DFT results

crystal & case & method & remark & initial-state O 1s binding-energy shift (relative to its element's mean in the defect-free film) [eV] & initial-state O 1s binding-energy shift (relative to the same atom without the defect) [eV] \\
\hline
amorphous 3:2:1 indium-gallium-zinc oxide & O atom (bonded to 2 In and 1 Ga; 2.72 Å from the defect) at an O vacancy (charge +2; the missing O was bonded to 1 In and 2 Ga; nearest metals In at 2.3 Å, Ga at 2.3 Å, Ga at 2.4 Å, In at 2.9 Å and In at 3.4 Å) & r²SCAN & not checked against measurements; a learned potential made the glass; includes a lasting rearrangement of the glass; without the cell's charged background, about 0.2 eV higher per unit of positive charge; with the core hole its sign may differ & -0.18 & 0.07 \\
amorphous 2:1:3 indium-gallium-zinc oxide & O atom (bonded to 2 In, 1 Ga and 1 Zn; 3.31 Å from the defect) at an O vacancy (charge +2; the missing O was bonded to 1 Ga and 2 Zn; nearest metals Zn at 2.0 Å, Ga at 2.4 Å, Zn at 2.7 Å, Zn at 2.8 Å and Ga at 3.3 Å) & r²SCAN & not checked against measurements; a learned potential made the glass; includes a lasting rearrangement of the glass; without the cell's charged background, about 0.2 eV higher per unit of positive charge; with the core hole its sign may differ & -0.01 & -0.42 \\
indium zinc oxide (amorphous, 2 In per 1 Zn) & O atom (bonded to 4 In; 2.81 Å from the defect) at an O vacancy (charge 0; the missing O was bonded to 3 In; nearest metals In at 1.3 Å, In at 1.7 Å, In at 3.4 Å, Zn at 3.5 Å and In at 3.5 Å) & r²SCAN & not checked against measurements; a learned potential made the glass; the structure isn't a minimum in HSE06; it may ionize in a larger cell; includes a lasting rearrangement of the glass; with the core hole its sign may differ & -0.28 & -0.22 \\
amorphous 1:2:1 indium-gallium-zinc oxide & O atom (bonded to 1 In, 1 Ga and 1 Zn; 3.22 Å from the defect) at an O vacancy (charge 0; the missing O was bonded to 1 In, 1 Ga and 1 Zn; nearest metals Ga at 1.7 Å, In at 1.8 Å, Zn at 1.9 Å, Ga at 3.7 Å and In at 4.0 Å) & r²SCAN & not checked against measurements; a learned potential made the glass; with the core hole its sign may differ & -0.72 & -0.11 \\
amorphous In-Ga oxide (In:Ga = 1:2) & O atom (bonded to 2 In and 1 Ga; to 1 In and 2 Ga without the defect; 3.30 Å from the defect) at an O vacancy with one H 4.3 Å away (charge +1; as H on metal; the missing O was bonded to 1 In and 2 Ga; the metals nearest to the vacant site are Ga at 1.9 Å, In at 2.0 Å, Ga at 2.3 Å, In at 2.9 Å and Ga at 3.5 Å) & r²SCAN & not checked against measurements; a learned potential made the glass; without the cell's charged background, about 0.2 eV higher per unit of positive charge; with the core hole its sign may differ & 0.21 & 0.25 \\
amorphous 1:1:2 indium-gallium-zinc oxide & O atom (bonded to 1 In, 1 Ga and 2 Zn; 2.59 Å from the defect) at interstitial H (charge -1; as a hydroxyl; nearest metals Zn at 2.2 Å, In at 2.4 Å, Zn at 2.4 Å, Zn at 2.7 Å and Zn at 3.0 Å) & r²SCAN & not checked against measurements; a learned potential made the glass; it may ionize in a larger cell; metals trap two of the electrons, and in HSE06 such forms are almost never as stable as charge +1; without the cell's charged background, about 0.2 eV higher per unit of positive charge; with the core hole its sign may differ & -0.10 & -0.17 \\
amorphous 2:3:1 indium-gallium-zinc oxide & O atom (bonded to 1 In and 2 Ga; 2.81 Å from the defect) at an O vacancy holding two H (charge 0; as two H on metals; the missing O was bonded to 1 In and 2 Ga; nearest metals Ga at 1.8 Å, In at 2.2 Å, Ga at 2.4 Å, Ga at 3.4 Å and Ga at 3.8 Å) & r²SCAN & not checked against measurements; a learned potential made the glass; with the core hole its sign may differ & -0.37 & -0.15 \\
Ga$_2$O$_3$ with an amorphous structure & O atom (bonded to 3 Ga; 1.94 Å from the defect) at an O vacancy (charge 0; the missing O was bonded to 3 Ga; nearest metals Ga at 2.1 Å, Ga at 2.1 Å, Ga at 2.3 Å, Ga at 3.0 Å and Ga at 3.2 Å) & r²SCAN & not checked against measurements; a learned potential made the glass; with the core hole its sign may differ & 0.41 & 0.56 \\